Simulation summary

transition-state theory on HSE06-D3(BJ)//r²SCAN+rVV10 gives the reaction C6H6N* + H2O → aniline + OH* at a full inhibitor layer of aniline (bound by aniline + OH* → C6H6N* + H2O; 2.7 per nm²) on a-TiO2 slab with 4.1 surface OH per nm² (A = 1.46 nm², P = 10 Pa) (remark: r2SCAN+rVV10 missed its lab check on layers' densities and losses; one patch of a glass that a learned potential made) an Ea,des of the gaseous product at 250 °C (Arrhenius) of 0.84 eV and a 250 °C desorption rate constant of the gaseous product, as log10(k/s⁻¹) of 10.0. r²SCAN+rVV10 predicts that the reaction Si-Si + H2O → Si-OH + H-Si of one molecule with one Si-Si bond in amorphous hydrogenated silicon carbide (a-SiC:H) containing 42 at.% hydrogen (Si40C44H60 model) (at one 2.49 Å bond picked for a low product, with the attacked Si bonded to 1 H, 2 C and 1 Si, and the leaving Si to 3 C and 1 Si at angles of 98°, 107° and 135° to the bond) (remark: this method missed its lab check on reaction energies; the glass is a bond-switching model) has a free energy change of the reaction at 25 °C with every gaseous species at 1 bar of -1.08 eV, a free energy change of the reaction at 400 °C with every gaseous species at 1 bar of -0.45 eV and a free energy change of the reaction at 900 °C with every gaseous species at 1 bar of 0.35 eV. ωB97M-V//ωB97X-D3(BJ) gives gaseous MoCl3(NEt2) (name: trichloro(diethylamido)molybdenum) (remark: not checked against measurements) a first vertical ionization energy of 7.94 eV, an adiabatic ionization energy of 7.53 eV, a VEA of 1.49 eV, an EA_ad of 2.24 eV and a negative-ion vertical detachment energy of 3.14 eV. a collision-limit estimate on PBE0-D3(BJ) predicts that the gas-phase reaction SnMe3(acac) → SnMe2(acac) + Me (acac: acetylacetonato) (remark: not checked against measurements) has a log10 of an upper bound on the high-pressure rate constant in s⁻¹ at 200 °C of -11.2, a log10 of an upper bound on the high-pressure rate constant in s⁻¹ at 300 °C of -6.0 and a log10 of an upper bound on the high-pressure rate constant in s⁻¹ at 400 °C of -2.4.